DFT results

## RhAs2 (rhodium diarsenide) (P2_1/c)
r2SCAN results
volumetric mass density: 8.01 g cm⁻³
E_hull (compound itself excluded from the hull): -64 meV atom⁻¹
E_coh per atom: 4.29 eV/atom
experimental value: density = 8.09 g/cm³ (CoSb2 type, pycnometry)

## olivine-type Mg2SiS4 (Pnma)
the study of doping limits (r2SCAN, against HSE06's band edges) results
n-type Fermi-level limit below EC: 0.95 eV
EF − EV at the p-type doping limit: 0.16 eV

## Ag2CdSnTeSe3 (Cm), temperature: 300, doping: 20
scattering in proportion to the density of states in r2SCAN with spin-orbit coupling results
Seebeck coefficient at 300 K and a hole concentration of 10²⁰ cm⁻³ (scattering rate proportional to the DOS): 30 μV K⁻¹

## FeTe2 (iron ditelluride) (Pa-3)
r2SCAN results
remark: another defect is cheaper
minimum swap energy ΔE_swap over pairs of unlike atoms: 3.32 eV